- SiO2(101) (P4_12_12) on a single-layer MoSe2 substrate: r²SCAN+rVV10 (remark: this method missed its lab check) ion-clamped dielectric constant of the film perpendicular to its plane 2.26
- hydrogen on an interstitial interface site of a ScSi(010) film on Si(001), 1.69×10¹⁴ per cm²: r2SCAN (remark: an idealized interface; this method failed its lab check) E(impurity at interface) − E(impurity in bulk Si) -1.90 eV, segregation energy from bulk ScSi 0.08 eV, energy to move the dopant from the silicon interior to the ScSi interior -1.98 eV
- ZnSnP2(110) (I-42d)/CdSnP2(110) (I-42d) heterojunction: r²SCAN+rVV10 (remark: not checked against measurements) valence band offset of ZnSnP2 with respect to CdSnP2 0.05 eV, conduction band offset of ZnSnP2 with respect to CdSnP2 0.51 eV
- interface between RuO2 and AlP(001): r2SCAN interfacial energy γ -4.30 J/m²
- P42/nmc ZrO2(101) on Fm-3m Ir(111): r²SCAN+rVV10 (remark: this method missed its lab check) bulk-crystal DC dielectric constant of the film material in the thickness direction 49.9, bulk high-frequency dielectric constant of the film material along the film normal 5.11
- SiGe (Ge content 96.875%)–AlAs heterointerface, (110) orientation, at the in-plane lattice constant of Ge: HSE06 + SOC valence band offset of Si0.03125Ge0.96875 with respect to AlAs 1.246 eV, calculated E_g(Si0.03125Ge0.96875) 0.724 eV, calculated E_g(AlAs) 1.967 eV
- ScSb(100) (Fm-3m) on a TaNi2(001) (I4/mmm) substrate: r²SCAN+rVV10 ideal work of separation (W_sep) 2.59 J/m², shortest interatomic distance across the interface 2.46 Å, work function difference (ScSb minus TaNi2) -0.92 eV
- interface between WGe2 and c-BN(001): r2SCAN interfacial energy γ 4.48 J/m²
- PrOCl(001) (P4/nmm)/Ca2ZnN2(001) (I4/mmm) heterojunction: r²SCAN+rVV10 with HSE06 band edges (remark: 4f levels left out) valence band offset of PrOCl with respect to Ca2ZnN2 -5.06 eV, conduction band offset of PrOCl with respect to Ca2ZnN2 -0.77 eV
- Cu2WS4(001) (I-42m) on a Rb3AuO(100) (Pm-3m) substrate: r²SCAN+rVV10 ideal work of separation (W_sep) 0.66 J/m², shortest interatomic distance across the interface 1.65 Å, interfacial dipole energy 3.06 eV
- CuInS2(110) (I-42d)/GaAs(110) (F-43m) heterojunction: HSE06 (remark: this method missed its lab check) conduction band offset of CuInS2 with respect to GaAs -0.62 eV
- MgO(100) (Fm-3m)/KAs(001) (P2_12_12_1) heterojunction: r²SCAN+rVV10 with HSE06 band edges valence band offset of MgO with respect to KAs -3.25 eV, conduction band offset of MgO with respect to KAs 2.10 eV
- largely disordered HfLa on amorphous ZrO2 with 4.5 O/nm² between them: r2SCAN (remark: a learned potential made the glass; this method failed its lab check) effective work function 3.494 eV
- Zr(10-10) (P6_3/mmc) on a Ca2GeO4(100) (Pnma) substrate: r²SCAN+rVV10 (remark: this method failed a lab check: work of separation) ideal work of separation (W_sep) 1.57 J/m²
- PdHg(101) (P4/mmm) on a V2O5(001) (P2_1/m) substrate: r²SCAN+rVV10 (remark: this method failed a lab check: work of separation) ideal work of separation (W_sep) 0.72 J/m²
- CrB(010) (Cmcm) on a BaI2(100) (Pnma) substrate: r²SCAN+rVV10 (remark: this method failed a lab check: work of separation) ideal work of separation (W_sep) 0.80 J/m²